Simulation summary

crystal	space group	system	theory	mean outward displacement of first-shell atoms from the defect site [Å]	greatest distance moved by any host atom [Å]
rhombohedral Rh3MoZr2	R-3m	neutral Rh vacancy, supercell of 24 atoms	PBE	-0.031	0.122